First-principles data

Within DFT (PBEsol), the (1 1 0) surface of L10 FeNi [P4/mmm, #123] (thickness t = 3.5 Å) is found to have a magnetization M of 1.79 μB/atom.
Within DFT (PBEsol), the neutral oxygen vacancy (V_O) in Li₂WO₄ [Fd-3m, #227] (28-atom host supercell) is found to have a max. displacement of host atoms of 0.566 Å.
Within PET-OMat-S+D3(BJ) (machine-learned potential), a neutral Cs vacancy in CsLaZnTe3 [Cmcm] (36-atom cell, from the pure elements) is found to have a ΔEf of 3.03 eV.
Zr2HfTiGe4Si4 [C2] was studied in PET-OMat-S (machine-learned potential), where its average volume per atom equals 16.9 Å3/atom.
Within r2SCANh, the neutral silver vacancy (V_Ag) (3-fold site) in Ag₅HgSbO₆ [P-31c, #163] (26-atom host supercell) (remark: doubtful) is found to have a cell spin magnetic moment of 0.014 μB and a maximum local spin moment of 0.003 μB.
The (0001) surface of Au2InGa2 [P63/mmc] (13.2 Å film) was studied in r2SCAN meta-GGA (remark: doubtful), where its D(E) averaged from about 0.2 eV below to about 0.2 eV above EF equals 0.395 states/eV per atom.
Within DFT (PBEsol), magnesium replacing lithium (Mg_Li) in rock salt LiCl [Fm-3m, #225] (1-in-27 replacement) is found to have a substitutional energy of 3.12 eV.
Within r2SCAN meta-GGA, HfGeSi2O8 [P21] is found to have an electron band mass of 0.62 m_e.